Ga3NSb2 in Immm by PET-OMAD-S (machine-learned potential) (remark: doubtful: it includes the strain energy of another functional's geometry) -> energy of formation 0.09 eV per atom
Au2HgSnSe4 in I-42m by vdW-DF-C09 -> energy of formation 0.04 eV per atom
HfSi3O8 in C2 by DFT-PBEsol -> energy of formation -2.98 eV per atom
HfZrGe2O8 in Amm2 by DFT-r2SCAN -> energy of formation -2.57 eV per atom
Co3V2Si4 in P-3m1 by DFT-PBE (remark: doubtful: it includes the strain energy of another functional's geometry) -> energy of formation -0.29 eV per atom
PdRu3 in Pm-3m by DFT-r2SCAN -> energy of formation 0.25 eV per atom
ordered Sb2Se0.5S0.5 in P-3m1 by DFT (LDA) (remark: doubtful: it includes the strain energy of another functional's geometry) -> energy of formation -0.11 eV per atom
Cs3NbO8 in I-42m by DFT (LDA) (remark: doubtful: it includes the strain energy of another functional's geometry) -> energy of formation -1.72 eV per atom